DFT results

Sn3Pt4MgLa2 (P-4m2) by r²SCAN -> 5s-projected electron count per Sn site in the occupied bands 1.4, occupied Sn 5s band centre relative to EF -8.00 eV, 5p-projected electron count per Sn site in the occupied bands 2.9, occupied Sn 5p band centre relative to EF -3.30 eV
Bi2Pd3P (Cmcm) by r²SCAN -> 4d-projected electron count per Pd site in the occupied bands 9.2, occupied Pd 4d band centre relative to EF -3.36 eV, 6s-projected electron count per Bi site in the occupied bands 1.9, occupied Bi 6s band centre relative to EF -10.85 eV, 6p-projected electron count per Bi site in the occupied bands 3.1, occupied Bi 6p band centre relative to EF -2.94 eV
AlFeMnSi (Pmmm) by r²SCAN -> 3p-projected electron count per Si site in the occupied bands 3.1, occupied Si 3p band centre relative to EF -4.89 eV
La2PrNdO4Se3 (Amm2) by r²SCAN -> 5d-projected electron count per Nd site in the occupied bands 1.4, neodymium 5d band centre (filled states only, valence band top at zero) -3.06 eV, 2p-projected electron count per O site in the occupied bands 4.8, oxygen 2p band centre (filled states only, valence band top at zero) -2.90 eV, 4p-projected electron count per Se site in the occupied bands 4.5, selenium 4p band centre (filled states only, valence band top at zero) -2.01 eV
Ta2Sr3O8 (C2/c) by r²SCAN -> 5d-projected electron count per Ta site in the occupied bands 2.4, tantalum 5d band centre (filled states only, valence band top at zero) -3.34 eV, 2p-projected electron count per O site in the occupied bands 5.1, oxygen 2p band centre (filled states only, valence band top at zero) -1.95 eV
La2PtGa7 (P4mm) by r²SCAN -> 4s-projected electron count per Ga site in the occupied bands 1.0, occupied Ga 4s band centre relative to EF -6.74 eV, 4p-projected electron count per Ga site in the occupied bands 2.0, occupied Ga 4p band centre relative to EF -3.54 eV
Al3Au4CaSr2 (P-4m2) by r²SCAN -> 5d-projected electron count per Au site in the occupied bands 9.7, occupied Au 5d band centre relative to EF -5.15 eV, 3p-projected electron count per Al site in the occupied bands 2.7, occupied Al 3p band centre relative to EF -2.65 eV
InAgLaCa (F-43m) by r²SCAN -> 5d-projected electron count per La site in the occupied bands 2.4, occupied La 5d band centre relative to EF -1.68 eV, 4f-projected electron count per La site in the occupied bands 0.1, occupied La 4f band centre relative to EF -1.10 eV, 4d-projected electron count per Ag site in the occupied bands 9.8, occupied Ag 4d band centre relative to EF -4.68 eV
NaCdGaF6 (P-31c) by r²SCAN -> 4d-projected electron count per Cd site in the occupied bands 10, cadmium 4d band centre (filled states only, valence band top at zero) -4.30 eV, 4s-projected electron count per Ga site in the occupied bands 0.4, gallium 4s band centre (filled states only, valence band top at zero) -4.85 eV, 4p-projected electron count per Ga site in the occupied bands 0.5, gallium 4p band centre (filled states only, valence band top at zero) -2.65 eV
NbTa4GeB2 (I4/mcm) by r²SCAN -> 5d-projected electron count per Ta site in the occupied bands 4.0, occupied Ta 5d band centre relative to EF -2.38 eV, 4d-projected electron count per Nb site in the occupied bands 4.3, occupied Nb 4d band centre relative to EF -2.45 eV, 4s-projected electron count per Ge site in the occupied bands 1.2, occupied Ge 4s band centre relative to EF -9.83 eV
Ru4TiSc3 (P4/mmm) by r²SCAN -> 3d-projected electron count per Sc site in the occupied bands 1.8, occupied Sc 3d band centre relative to EF -1.83 eV, 3d-projected electron count per Ti site in the occupied bands 2.7, occupied Ti 3d band centre relative to EF -2.11 eV, 4d-projected electron count per Ru site in the occupied bands 7.5, occupied Ru 4d band centre relative to EF -1.86 eV
Li2CeSnS4 (P2/m) by r²SCAN -> 3p-projected electron count per S site in the occupied bands 4.8, occupied S 3p band centre relative to EF -2.97 eV
Rh2SbTe3 (Pm) by r²SCAN -> 5s-projected electron count per Te site in the occupied bands 1.8, occupied Te 5s band centre relative to EF -12.44 eV, 5p-projected electron count per Te site in the occupied bands 4.0, occupied Te 5p band centre relative to EF -4.30 eV
Sc2Zn15In2 (R-3m) by r²SCAN -> 5p-projected electron count per In site in the occupied bands 3.3, occupied In 5p band centre relative to EF -3.99 eV
Sr2Cs3I2Cl5 (I4/mmm) by r²SCAN+rVV10 -> 5p-projected electron count per Cs site in the occupied bands 6.0, cesium 5p band centre (filled states only, valence band top at zero) -6.96 eV, 5p-projected electron count per I site in the occupied bands 5.7, iodine 5p band centre (filled states only, valence band top at zero) -0.36 eV, 3p-projected electron count per Cl site in the occupied bands 5.8, chlorine 3p band centre (filled states only, valence band top at zero) -1.96 eV
Sc2Mn2Ge2C (I4/mmm) by r²SCAN -> 3d-projected electron count per Sc site in the occupied bands 1.9, occupied Sc 3d band centre relative to EF -2.20 eV, 3d-projected electron count per Mn site in the occupied bands 5.5, occupied Mn 3d band centre relative to EF -3.24 eV, 4s-projected electron count per Ge site in the occupied bands 1.5, occupied Ge 4s band centre relative to EF -9.03 eV
RuFe3Zr2 (P63/mmc) by r²SCAN -> 4d-projected electron count per Zr site in the occupied bands 3.1, occupied Zr 4d band centre relative to EF -2.41 eV, 3d-projected electron count per Fe site in the occupied bands 6.7, occupied Fe 3d band centre relative to EF -2.78 eV, 4d-projected electron count per Ru site in the occupied bands 7.4, occupied Ru 4d band centre relative to EF -2.86 eV
La8Si3Sb3 (C2) by r²SCAN+rVV10 -> 5s-projected electron count per Sb site in the occupied bands 1.5, occupied Sb 5s band centre relative to EF -9.28 eV, 5p-projected electron count per Sb site in the occupied bands 3.6, occupied Sb 5p band centre relative to EF -2.55 eV
FeYF6 (C2/m) by r²SCAN+U+rVV10 -> 4d-projected electron count per Y site in the occupied bands 0.9, yttrium 4d band centre (filled states only, valence band top at zero) -2.78 eV, 3d-projected electron count per Fe site in the occupied bands 5.5, iron 3d band centre (filled states only, valence band top at zero) -4.99 eV, 2p-projected electron count per F site in the occupied bands 5.6, fluorine 2p band centre (filled states only, valence band top at zero) -2.07 eV
GaMgF6 (Fm-3m) by r²SCAN -> 4s-projected electron count per Ga site in the occupied bands 0.3, occupied Ga 4s band centre relative to EF -5.11 eV, 4p-projected electron count per Ga site in the occupied bands 0.5, occupied Ga 4p band centre relative to EF -2.87 eV, 2p-projected electron count per F site in the occupied bands 5.6, occupied F 2p band centre relative to EF -1.47 eV
AlPtPdNi (I-4m2) by r²SCAN -> 3d-projected electron count per Ni site in the occupied bands 8.8, occupied Ni 3d band centre relative to EF -1.48 eV, 4d-projected electron count per Pd site in the occupied bands 9.4, occupied Pd 4d band centre relative to EF -3.58 eV, 5d-projected electron count per Pt site in the occupied bands 9.1, occupied Pt 5d band centre relative to EF -3.87 eV
SnGaSe3 (Cmc21) by r²SCAN+rVV10 -> 4p-projected electron count per Se site in the occupied bands 4.4, occupied Se 4p band centre relative to EF -3.19 eV
Rh2SrP2 (I4/mmm) by r²SCAN -> 4d-projected electron count per Rh site in the occupied bands 8.2, occupied Rh 4d band centre relative to EF -3.93 eV, 3p-projected electron count per P site in the occupied bands 3.8, occupied P 3p band centre relative to EF -4.67 eV
Sc2Eu2Ge2O (I4/mmm) by r²SCAN -> 4s-projected electron count per Ge site in the occupied bands 1.3, occupied Ge 4s band centre relative to EF -8.35 eV, 4p-projected electron count per Ge site in the occupied bands 3.3, occupied Ge 4p band centre relative to EF -2.01 eV, 2p-projected electron count per O site in the occupied bands 4.9, occupied O 2p band centre relative to EF -6.19 eV